Computed values

compound & space group & case & functional & remark & result \\
\hline
C$_2$GePb$_3$ & P3m1 & P = 1 GPa & PBEsol+SOC & - & density of states N(E) averaged over approximately E$_F$ ± 0.4 eV 0.250 states/eV per atom \\
RuCo2TiSi8 & P4/mmm & on the lattice of RuCo2NiSi8 & PBEsol & - & density of states N(E) averaged over approximately E$_F$ ± 0.4 eV 0.470 states/eV per atom \\
AsBi$_7$Te$_4$ & P3m1 & - & PBE+D3(BJ) & - & density of states N(E) averaged over approximately E$_F$ ± 0.4 eV 0.469 states/eV per atom \\
CrN$_6$NbTi$_4$ & P$\bar{3}$m1 & - & LDA & - & density of states N(E) averaged over approximately E$_F$ ± 0.4 eV 0.481 states/eV per atom; electron spin polarization in an energy window around E$_F$ 8.81 %; highest spin magnetic moment among all atomic sites 1.801 μB \\
HfMo$_3$N$_6$W$_2$ & P$\bar{3}$m1 & P = 2 GPa & PBEsol & - & density of states N(E) averaged over approximately E$_F$ ± 0.4 eV 0.389 states/eV per atom \\
Co$_{12}$TaTiW$_2$ & Amm2 & +1.5% biaxial (001) strain at constant perpendicular cell length & LDA & - & density of states N(E) averaged over approximately E$_F$ ± 0.4 eV 1.018 states/eV per atom \\
MoS$_8$Sn$_3$ & R$\bar{3}$m & - & PBE & - & density of states N(E) averaged over approximately E$_F$ ± 0.4 eV 0.458 states/eV per atom \\
O$_8$TiV$_3$ & P2/m & -0.5% isotropic strain within the (001) plane & r2SCAN & - & density of states N(E) averaged over approximately E$_F$ ± 0.4 eV 0.390 states/eV per atom; electron spin polarization in an energy window around E$_F$ 99.56 %; highest spin magnetic moment among all atomic sites 1.307 μB; strain energy E$_s$ 0.509 meV/atom; average in-plane stress (tensile positive) -1.616 GPa \\
cubic BaFeO$_3$ & - & antiferromagnetic order between adjacent (111) planes & PBEsol & - & density of states N(E) averaged over approximately E$_F$ ± 0.4 eV 0.318 states/eV per atom; highest spin magnetic moment among all atomic sites 2.786 μB; E − E$_{FM}$ (reference started ferromagnetic) 207.9 meV per Fe atom \\
As$_6$B$_3$Ga$_2$In & P3m1 & - & LDA & - & density of states N(E) averaged over approximately E$_F$ ± 0.4 eV 0.371 states/eV per atom \\
Hf$_3$NbO$_8$ & P$\bar{4}$m2 & - & WC & doubtful & density of states N(E) averaged over approximately E$_F$ ± 0.4 eV 0.261 states/eV per atom \\
Al$_2$AsN & P3m1 & - & LDA & - & density of states N(E) averaged over approximately E$_F$ ± 0.4 eV 0.252 states/eV per atom \\
simple hexagonal tin & - & - & PBEsol & - & density of states N(E) averaged over approximately E$_F$ ± 0.4 eV 0.508 states/eV per atom \\
CGePb$_2$ & Cm & -3% biaxial (100) strain at constant perpendicular cell length & PBEsol & doubtful & density of states N(E) averaged over approximately E$_F$ ± 0.4 eV 0.324 states/eV per atom; strain energy E$_s$ 16.31 meV/atom \\
Hf$_2$Se$_{10}$Zr$_3$ & C2/m & -0.75% uniaxial strain parallel to [010] & PBE & doubtful & density of states N(E) averaged over approximately E$_F$ ± 0.4 eV 0.335 states/eV per atom \\
CaNi$_4$O$_8$ & R$\bar{3}$m & -2.4% isotropic strain within the (0001) plane & PBE & doubtful & density of states N(E) averaged over approximately E$_F$ ± 0.4 eV 0.515 states/eV per atom; electron spin polarization in an energy window around E$_F$ 45.03 % \\